Computed values

We ran HSE06 on Be on Si's site next to Ga on Si's site in 4H-SiC (P63mc) (4H polytype, charge 0, spin 1/2, on the hexagonal site of Si and the hexagonal site of Si, about C1 symmetry, nucleus: Si with 4 C at 1.85 to 1.91 Å, 1.85 Å from the atom with the most spin) (remark: not fully relaxed; probably depends on the cell's size; the isotropic part lacks core polarization) and found that its principal ²⁹Si hyperfine value (smallest in size) is 12.9 MHz, its principal ²⁹Si hyperfine value (middle in size) is 15.0 MHz and its principal ²⁹Si hyperfine value (largest in size) is 15.9 MHz.